DFT results

With rVV10, we obtain for Co1 Cu1 Pt4 Ru2 (P4/mmm, tetragonal) a volume of 15 Å³ per atom.
With PBE0, we obtain for CuAu-ordered CuInS2 (+1.6% biaxial strain in the (001) plane) a calculated band gap of 1.2 eV. In the lab, unstrained CuInS2 (chalcopyrite, I-42d) shows a band gap of 1.55 eV.
Calculations on CH3N3O2Se (P-1, triclinic) (at 4 GPa) with rVV10 (remark: without LO-TO splitting) yield a top optical phonon of 3128 cm⁻¹.
With r²SCAN, we obtain for Mg2 S1 Te4 Zn3 (R3m, rhombohedral) an energy of formation of -0.8 eV per atom.
With SevenNet-0 (machine-learned potential), we obtain for Mg3VRh4 (R-3m) an energy of formation of -0.5 eV per atom.
Calculations on CrPt5 (P4/mmm) with r²SCAN yield a net moment of 0.4 μB per atom.
With optB88-vdW, we obtain for Br6 Sc1 Ti1 (R-3, rhombohedral) a calculated band gap of 0.0 eV.
With GGA-PBEsol, we obtain for Sc2InSe (R-3m) a bulk modulus of 76 GPa.
With GGA-PBEsol, we obtain for Co5 Cu3 (R-3m, rhombohedral) (+1.5% biaxial strain in the (0001) plane) a density of states within about 0.2 eV of the Fermi level of 1.062 states/eV per atom, a spin polarisation near the Fermi level of -70.70 %, a largest spin moment on one atom of 1.724 μB, an energy relative to the unstrained cell of 5.333 meV/atom and a mean in-plane stress, positive in tension of 6.340 GPa.
Calculations on Cr1 O8 Rb1 Se2 (P-3, trigonal) with r²SCAN yield a volume of 15 Å³ per atom.
With GGA-PBEsol, we obtain for ordered GeTe0.5S1.5 (C2, monoclinic) a calculated smallest direct gap of 1.493 eV.
Calculations on In4 Ir1 Lu5 (P4/mmm, tetragonal) with PET-OMat-S (machine-learned potential) yield a volume of 24 Å³ per atom.
With WC, we obtain for a sheet of WMoS3Se (-2% uniaxial strain in its plane, at right angles to a shortest lattice vector) (remark: doubtful) an electron affinity of 4.1 eV.
Calculations on CrFe3 (P4/mmm) with MEAM (force field) yield an energy relative to the R-3m structure of -5.70 meV/atom.
Calculations on Ag1 Au15 Sn4 (P4/mmm, tetragonal) with r²SCAN yield a density of states within about 0.4 eV of the Fermi level of 0.334 states/eV per atom.
Calculations on Al4 As5 In2 Sb1 (P3m1, trigonal) (at 4 GPa) with HSE yield a calculated band gap of 1.3 eV.